First-principles data

At the r²SCAN+D3(BJ) level, Na2PtI4Br2 (space group P-1) shows an atomic volume of 32.7 Å³/atom.